First-principles data

When the point defect H_{i}^× in In5Al2As6Sb [Cm] (pure-element reservoirs, 28-atom supercell) is calculated with OFR2 (remark: doubtful: it includes the strain energy of another functional's geometry), the formation energy is 1.58 eV.

We ran r2SCAN on the (110) surface of TiNb [I4/mmm] (11.4 Å film) and found that its density of states within about 0.2 eV of the Fermi level is 1.426 states/eV per atom.

When a neutral Ti vacancy in Ti2NAs [P63/mmc] (32-atom cell) is calculated with HSE06, the density of states within about 0.4 eV of the Fermi level is 0.320 states/eV per atom.

We ran HSE06 on Ge substituting for C (site 3 of 3) in Sn3Si4C3 [P1] (1 in 9) and found that its density of states within about 0.4 eV of the Fermi level is 0.108 states/eV per atom.